Computed values

Y2Rh6B (Fm-3m, cubic) by r2SCAN meta-GGA → reflectivity at 450 nm 56 %, reflectivity at 550 nm 49 %, reflectivity at 633 nm 41 %, reflectivity at 650 nm 47 %
La4SbTe2S (P2/m) by r²SCAN+rVV10 → reflectivity at 450 nm 27 %, reflectivity at 550 nm 24 %, reflectivity at 633 nm 19 %, reflectivity at 650 nm 18 %
TiCu7Al5 (Imm2, orthorhombic) by r2SCAN meta-GGA → reflectivity at 450 nm 56 %, reflectivity at 550 nm 56 %, reflectivity at 633 nm 60 %, reflectivity at 650 nm 61 %
AgGaAl (P3m1, trigonal) by r2SCAN meta-GGA → reflectivity at 450 nm 79 %, reflectivity at 550 nm 76 %, reflectivity at 633 nm 78 %, reflectivity at 650 nm 78 %
Pd5Si (Cm, monoclinic) by r2SCAN meta-GGA → reflectivity at 450 nm 51 %, reflectivity at 550 nm 56 %, reflectivity at 633 nm 61 %, reflectivity at 650 nm 62 %
Ca3Ni4Ge4 (I-43m, cubic) by r2SCAN meta-GGA → reflectivity at 450 nm 43 %, reflectivity at 550 nm 50 %, reflectivity at 633 nm 54 %, reflectivity at 650 nm 54 %
Ag3In8Ga (Pm-3m, cubic) by r2SCAN meta-GGA → reflectivity at 450 nm 81 %, reflectivity at 550 nm 83 %, reflectivity at 633 nm 83 %, reflectivity at 650 nm 83 %
YPt5Al2 (I4/mmm, tetragonal) by r2SCAN meta-GGA → reflectivity at 450 nm 55 %, reflectivity at 550 nm 52 %, reflectivity at 633 nm 50 %, reflectivity at 650 nm 50 %
Sr3AgGa2 (Cmmm, orthorhombic) by r2SCAN meta-GGA → reflectivity at 450 nm 51 %, reflectivity at 550 nm 56 %, reflectivity at 633 nm 63 %, reflectivity at 650 nm 64 %
BaAgAu2Si (P4/mmm, tetragonal) by r2SCAN meta-GGA → reflectivity at 450 nm 40 %, reflectivity at 550 nm 42 %, reflectivity at 633 nm 45 %, reflectivity at 650 nm 46 %
BaSr2Ge4 (Immm, orthorhombic) by r2SCAN meta-GGA → reflectivity at 450 nm 45 %, reflectivity at 550 nm 37 %, reflectivity at 633 nm 34 %, reflectivity at 650 nm 33 %
Sr2Zn3InSn4 (P-4m2, tetragonal) by r2SCAN meta-GGA → reflectivity at 450 nm 61 %, reflectivity at 550 nm 57 %, reflectivity at 633 nm 57 %, reflectivity at 650 nm 56 %
MnCo5 (Cmmm, orthorhombic) by r2SCAN meta-GGA → reflectivity at 450 nm 57 %, reflectivity at 550 nm 57 %, reflectivity at 633 nm 53 %, reflectivity at 650 nm 53 %
VRuRhGe (I-4m2, tetragonal) by r2SCAN meta-GGA → reflectivity at 450 nm 62 %, reflectivity at 550 nm 59 %, reflectivity at 633 nm 56 %, reflectivity at 650 nm 56 %
Y2Ru2Ge (C2/c, monoclinic) by r2SCAN meta-GGA → reflectivity at 450 nm 53 %, reflectivity at 550 nm 53 %, reflectivity at 633 nm 55 %, reflectivity at 650 nm 55 %
MgNiCuIn (F-43m) by r2SCAN meta-GGA → reflectivity at 450 nm 65 %, reflectivity at 550 nm 49 %, reflectivity at 633 nm 35 %, reflectivity at 650 nm 37 %
BaZn3F9 (P6/mmm) by r2SCAN meta-GGA → reflectivity at 450 nm 2 %, reflectivity at 550 nm 2 %, reflectivity at 633 nm 2 %, reflectivity at 650 nm 4 %
MgPd3Al2 (P4/mmm, tetragonal) by r2SCAN meta-GGA → reflectivity at 450 nm 31 %, reflectivity at 550 nm 61 %, reflectivity at 633 nm 79 %, reflectivity at 650 nm 82 %
Sc5Ni6Al (Immm, orthorhombic) by r2SCAN meta-GGA → reflectivity at 450 nm 38 %, reflectivity at 550 nm 35 %, reflectivity at 633 nm 40 %, reflectivity at 650 nm 42 %
La2Pd12P7 (P-3) by r2SCAN meta-GGA → reflectivity at 450 nm 41 %, reflectivity at 550 nm 45 %, reflectivity at 633 nm 53 %, reflectivity at 650 nm 55 %
CrRuZn (I4mm, tetragonal) by r2SCAN meta-GGA → reflectivity at 450 nm 60 %, reflectivity at 550 nm 59 %, reflectivity at 633 nm 58 %, reflectivity at 650 nm 57 %
Y3ReB7 (Cmcm, orthorhombic) by r2SCAN meta-GGA → reflectivity at 450 nm 37 %, reflectivity at 550 nm 41 %, reflectivity at 633 nm 41 %, reflectivity at 650 nm 41 %
CsRb2HfBr8 (P2/m, monoclinic) by r²SCAN+rVV10 → reflectivity at 450 nm 9 %, reflectivity at 550 nm 7 %, reflectivity at 633 nm 8 %, reflectivity at 650 nm 9 %
Nb4MoRu3 (Pmmm) by r2SCAN meta-GGA → reflectivity at 450 nm 61 %, reflectivity at 550 nm 62 %, reflectivity at 633 nm 62 %, reflectivity at 650 nm 61 %